DFT results

compound  symmetry  system  theory  remark  surface energy [J m-2]
lanthanum silver aluminum germanide (LaAgAl4Ge2)  R-3m  (10-10) slab, film thickness 6.1 Å  HISS  doubtful: it includes the strain energy of another functional's geometry  1.20
indium selenide (In3Se4)  C2/m  (110) slab, film thickness 7.6 Å  SCAN+rVV10  doubtful: it includes the strain energy of another functional's geometry  0.32
F6 Sr1 Te1 (100)  C2/m  film thickness 13.4 Å  PBEsol  -  0.19
Mg4Ag3  I4/mmm  (100) surface, 6.6 Å film  r2SCAN  -  1.03
barium indium antimonide (BaInSb)  Pnma  (100) slab, film thickness 8.2 Å  WC  doubtful: it includes the strain energy of another functional's geometry  0.66
SrZn intermetallic  Pnma  (001) slab, film thickness 12.4 Å  HSE06  doubtful: it includes the strain energy of another functional's geometry  0.51
PdAuIn2 intermetallic  Fm-3m  (110) slab, film thickness 4.7 Å  r2SCAN  -  0.61
Ta5Ru6Cu intermetallic  Immm  (001) slab, film thickness 6.6 Å  HSE06  doubtful: it includes the strain energy of another functional's geometry  2.92
TiNbRu2  P4/mmm  (110) surface, 10.8 Å film  GAM  doubtful: it includes the strain energy of another functional's geometry  2.69
Ca2 N3 P1 (001)  Cmce  film thickness 11.2 Å  PET-OMAD-S (machine-learned potential)  -  1.18
Ba5ZnIn2  Pbam  (010) surface, 21.2 Å film  SevenNet-0 (machine-learned potential)  -  0.08
LiInSe2  R-3m  (10-10) surface, 7.9 Å film  mBEEF  doubtful: it includes the strain energy of another functional's geometry  0.69